formula	space group	case	functional	result
W₄Ga₃CoY₄O₂₄	P1	-	the Bethe-Salpeter equation (on r2SCAN's bands)	lowest singlet exciton binding energy from the Bethe–Salpeter equation 1.617 eV; energy of the first non-dark singlet exciton relative to the lowest singlet 1452 meV; energy of the lowest singlet exciton relative to the lowest triplet 632.4 meV
Na6CaPdSc2O8	P-1	-	the Bethe-Salpeter equation (on r2SCAN's bands)	lowest singlet exciton binding energy from the Bethe–Salpeter equation 2.290 eV; energy of the lowest singlet exciton relative to the lowest triplet 445.1 meV; oscillator strength of the first bright exciton along its strongest polarization direction 1.8 per nm³; total oscillator strength per unit volume of the lowest-energy bright exciton 0.59 per nm³; energy of the first non-dark singlet exciton relative to the lowest singlet 1231 meV; E(first bright exciton) − E(S1) 1708 meV
C₁₂H₁₁BNF₃	P1	-	the Bethe-Salpeter equation (on r2SCAN's bands)	lowest singlet exciton binding energy from the Bethe–Salpeter equation 1.071 eV; E(first bright exciton) − E(S1) 0.000 meV; energy of the first non-dark singlet exciton relative to the lowest singlet 0.000 meV; total oscillator strength per unit volume of the lowest-energy bright exciton 0.62 per nm³; oscillator strength of the first bright exciton along its strongest polarization direction 1.9 per nm³; energy of the lowest singlet exciton relative to the lowest triplet 1566.0 meV
MoNaK₂O₃F₃	R3	gap: G0W0	the Bethe-Salpeter equation (on r2SCAN's bands)	lowest singlet exciton binding energy from the Bethe–Salpeter equation 3.267 eV; E(first bright exciton) − E(S1) 1486 meV; energy of the first non-dark singlet exciton relative to the lowest singlet 255 meV; total oscillator strength per unit volume of the lowest-energy bright exciton 0.44 per nm³; oscillator strength of the first bright exciton along its strongest polarization direction 0.7 per nm³; energy of the lowest singlet exciton relative to the lowest triplet 517.5 meV
RbCaI3	Pnma	gap: G0W0	the Bethe-Salpeter equation (on r2SCAN's bands)	lowest singlet exciton binding energy from the Bethe–Salpeter equation 0.709 eV; energy of the first non-dark singlet exciton relative to the lowest singlet 219 meV; energy of the lowest singlet exciton relative to the lowest triplet 65.9 meV
B2P2H7F3	P1	-	the Bethe-Salpeter equation (on r2SCAN's bands)	lowest singlet exciton binding energy from the Bethe–Salpeter equation 1.694 eV; E(first bright exciton) − E(S1) 0.000 meV; energy of the first non-dark singlet exciton relative to the lowest singlet 0.000 meV; total oscillator strength per unit volume of the lowest-energy bright exciton 0.15 per nm³; oscillator strength of the first bright exciton along its strongest polarization direction 0.4 per nm³; energy of the lowest singlet exciton relative to the lowest triplet 655.9 meV
Al₂ScLuO₆	Pmn2₁	gap: HSE06	the Bethe-Salpeter equation (on r2SCAN's bands)	lowest singlet exciton binding energy from the Bethe–Salpeter equation 1.124 eV; E(first bright exciton) − E(S1) 3 meV; energy of the first non-dark singlet exciton relative to the lowest singlet 3 meV; total oscillator strength per unit volume of the lowest-energy bright exciton 0.23 per nm³; oscillator strength of the first bright exciton along its strongest polarization direction 0.7 per nm³; energy of the lowest singlet exciton relative to the lowest triplet 154.8 meV
NaAcO2	P21/c	gap: HSE06	the Bethe-Salpeter equation (on r2SCAN's bands)	lowest singlet exciton binding energy from the Bethe–Salpeter equation 0.325 eV; E(first bright exciton) − E(S1) 0.000 meV; energy of the first non-dark singlet exciton relative to the lowest singlet 0.000 meV; total oscillator strength per unit volume of the lowest-energy bright exciton 0.37 per nm³; oscillator strength of the first bright exciton along its strongest polarization direction 1.1 per nm³; energy of the lowest singlet exciton relative to the lowest triplet 26.1 meV
NaSi₂N₃	Cmc2₁	gap: G0W0	the Bethe-Salpeter equation (on r2SCAN's bands)	lowest singlet exciton binding energy from the Bethe–Salpeter equation 0.363 eV; energy of the first non-dark singlet exciton relative to the lowest singlet 0.000 meV; energy of the lowest singlet exciton relative to the lowest triplet 63.7 meV
ZnCsSb	I4/mmm	-	the Bethe-Salpeter equation (on r2SCAN's bands)	lowest singlet exciton binding energy from the Bethe–Salpeter equation 0.785 eV; energy of the first non-dark singlet exciton relative to the lowest singlet 785 meV; energy of the lowest singlet exciton relative to the lowest triplet 58.3 meV
Ca₂Ge₃F₁₅	P1	gap: G0W0	the Bethe-Salpeter equation (on r2SCAN's bands)	lowest singlet exciton binding energy from the Bethe–Salpeter equation 1.869 eV; total oscillator strength per unit volume of the lowest-energy bright exciton 0.92 per nm³; oscillator strength of the first bright exciton along its strongest polarization direction 2.7 per nm³; energy of the lowest singlet exciton relative to the lowest triplet 1510.5 meV
B₄O₃N₂	P1	-	the Bethe-Salpeter equation (on r2SCAN's bands)	lowest singlet exciton binding energy from the Bethe–Salpeter equation 1.243 eV; E(first bright exciton) − E(S1) 0.000 meV; energy of the first non-dark singlet exciton relative to the lowest singlet 0.000 meV; total oscillator strength per unit volume of the lowest-energy bright exciton 8.02 per nm³; oscillator strength of the first bright exciton along its strongest polarization direction 24.1 per nm³; energy of the lowest singlet exciton relative to the lowest triplet 214.1 meV